Calculated properties

When a neutral gallium-site vacancy (site 1 of 7) in ordered In0.125Ga0.875As0.25Sb0.75 (P1, No. 1) (periodic cell with 32 atoms) is calculated with SG4, the calculated occupied-unoccupied gap is 0.000 eV.
When lead incorporated on the silver sublattice in SrAgCrSe3 (P21/m, No. 11) (1 out of 4) is calculated with B3LYP, the calculated occupied-unoccupied gap is 1.046 eV, the net μ_spin per cell is 13 Bohr magnetons and the largest atomic spin magnetic moment is 3.600 Bohr magnetons.
We ran r2SCAN meta-GGA on a neutral calcium-site vacancy (4-fold site) in Ca3NbN3 (Cmcm, No. 63) (periodic cell with 28 atoms) (remark: doubtful: the moment doesn't fit the electron count, so bands are partly filled on this k-mesh) and found that its calculated occupied-unoccupied gap is 0.000 eV.
We ran sX-LDA on a neutral arsenic-on-indium antisite (site 4 of 6) in In6P3AsSb2 (Pm, No. 6) (periodic cell with 24 atoms) and found that its calculated occupied-unoccupied gap is 0.000 eV.
When Ge substituting for Se in stannite Cu2CdSnSe4 (I-42m) (1 in 16) is calculated with rev-vdW-DF2, the calculated occupied-unoccupied gap is 0.000 eV.
We ran vdW-DF3-opt2 on neutral copper at an interstitial site in RbMg4Sb3 (P4/mmm, No. 123) (periodic cell with 32 atoms) and found that its calculated occupied-unoccupied gap is 0.000 eV.
We ran DD-PBE0 on antimony incorporated on the tellurium sublattice (next to 1 Cd and 3 Zn) in ordered Mg0.25Cd0.5Zn0.25Te (R3m, No. 160) (1 out of 16) and found that its calculated occupied-unoccupied gap is 0.000 eV.
When aluminum incorporated on the germanium sublattice in Ge2SiN4 (I-42d, No. 122) (x_Al = 12.5%) is calculated with DD-r2SCANH, the calculated occupied-unoccupied gap is 0.000 eV, the net μ_spin per cell is 1 Bohr magnetons and the largest atomic spin magnetic moment is 0.085 Bohr magnetons.
We ran DFT (PBEsol) on mercury incorporated on the indium sublattice (site 1 of 2) in Cu2ZnIn2S5 (P1, No. 1) (1 out of 8) and found that its calculated occupied-unoccupied gap is 0.000 eV.
We ran TASK on gold incorporated on the antimony sublattice (5-fold site) in stibnite Sb2S3 (Pnma, No. 62) (1 out of 16) and found that its calculated occupied-unoccupied gap is 0.680 eV.
We ran HISS on a neutral cobalt-site vacancy in a sheet of CoTeMoO6 (periodic cell with 36 atoms) (remark: not the ground state) and found that its calculated occupied-unoccupied gap is 2.196 eV, its net μ_spin per cell is 11 Bohr magnetons and its largest atomic spin magnetic moment is 3.226 Bohr magnetons.
When titanium incorporated on the lanthanum sublattice (site 2 of 2) in La2YScO6 (R3, No. 146) (1 out of 6) is calculated with PBEsol+U, the calculated occupied-unoccupied gap is 2.214 eV.
We ran HSE06 hybrid DFT on C substituting for Ga (5-fold site) in Ga2GeO5 (Pnnm) (1 in 8) and found that its calculated occupied-unoccupied gap is 0.000 eV.
When Ga substituting for Sn in RbCrSnSe4 (Pm) (1 in 4) is calculated with DFT (PBEsol) (remark: doubtful: the moment doesn't fit the electron count, so bands are partly filled on this k-mesh), the calculated occupied-unoccupied gap is 0.000 eV.
We ran HSE12s on Pt substituting for Cu in AuCuGa2O4 (P-6m2) (1 in 4) and found that its calculated occupied-unoccupied gap is 0.421 eV, its net μ_spin per cell is 1 Bohr magnetons and its largest atomic spin magnetic moment is 0.421 Bohr magnetons.
When a neutral oxygen-site vacancy (site 4 of 8) in TiV3O8 (Pm, No. 6) (periodic cell with 24 atoms) is calculated with HISS, the calculated occupied-unoccupied gap is 0.692 eV, the net μ_spin per cell is 8 Bohr magnetons and the largest atomic spin magnetic moment is 1.496 Bohr magnetons.
We ran GAM on epsilon-CoSi and found that its calculated occupied-unoccupied gap is 0.000 eV.
When vanadium incorporated on the tantalum sublattice (site 1 of 2) in ordered Ta0.5Nb0.5As0.5P0.5 (Pc, No. 7) (1 out of 8) is calculated with r2SCAN+rVV10, the calculated occupied-unoccupied gap is 0.000 eV.
When a neutral sulfur-site vacancy (site 4 of 4) in ordered PbS0.625Se0.375 (P2/m, No. 10) (periodic cell with 32 atoms) is calculated with sX-LDA, the calculated occupied-unoccupied gap is 0.000 eV.
When Mo substituting for Si in stannite Cu2HgSiTe4 (I-42m) (1 in 5) is calculated with DFT (PBEsol), the calculated occupied-unoccupied gap is 0.035 eV.
When indium incorporated on the lead sublattice in PbSnS2 (P3m1, No. 156) (1 out of 9) is calculated with r2SCAN+rVV10, the calculated occupied-unoccupied gap is 0.000 eV.
When germanium incorporated on the aluminum sublattice (site 2 of 3) in Ga2Al3N2P3 (P1, No. 1) (1 out of 9) is calculated with r2SCAN meta-GGA, the calculated occupied-unoccupied gap is 0.000 eV.
We ran PBE0 on copper incorporated on the cadmium sublattice (site 4 of 4) in Cd6SeTe5 (R3, No. 146) (1 out of 12) and found that its calculated occupied-unoccupied gap is 0.000 eV.
We ran B1WC on As substituting for P (site 1 of 2) in Cu3P2O8 (R3) (1 in 4) (remark: not the ground state) and found that its calculated occupied-unoccupied gap is 2.593 eV, its net μ_spin per cell is 6 Bohr magnetons and its largest atomic spin magnetic moment is 0.706 Bohr magnetons.